First-principles data

r2SCAN run on a-InGaZnO₄ model prepared by cooling at 270 K/ps, O atom (bonded to 2 In, 1 Ga and 1 Zn; 2.79 Å from the defect) at an O vacancy (charge +2; the missing O was bonded to 3 In and 1 Zn; nearest metals In at 1.8 Å, Zn at 2.2 Å, In at 2.4 Å, In at 2.6 Å and Zn at 3.3 Å) (remark: not checked against measurements; a learned potential made the glass; includes a lasting rearrangement of the glass; without the cell's charged background, about 0.2 eV higher per unit of positive charge; with the core hole its sign may differ) finished: initial-state contribution to the O 1s binding energy shift from the average over O atoms in the defect-free film = 0.16 eV, initial-state contribution to the O 1s binding energy shift, referenced to the same atom with no defect present = 0.28 eV